compound & functional & remark & result \\
\hline
Nb adatom on a free-standing 1H-WSe$_2$ monolayer containing a single top-layer Se vacancy & rev-vdW-DF2 on r²SCAN+rVV10 geometries & the same calculation in r2SCAN+rVV10 missed its lab check & binding energy (at its deepest site, against the free atom, positive if bound) 5.71 eV; energy relative to an adatom on the pristine sheet (at its deepest site) -3.73 eV \\
one Cd atom on free-standing monolayer h-BN with a four-atom hole (one N and its three neighbours) whose 6 rim atoms each carry one H & rev-vdW-DF2 on r²SCAN+rVV10 geometries & the same calculation in r2SCAN+rVV10 missed its lab check & binding energy (at its deepest site, against the free atom, positive if bound) 0.17 eV; energy relative to the free atom (at the transition state for passing through) 2.07 eV; energy relative to an adatom on the pristine sheet (at its deepest site) -0.04 eV; energy relative to an adatom on the pristine sheet (at the transition state for passing through) 2.20 eV \\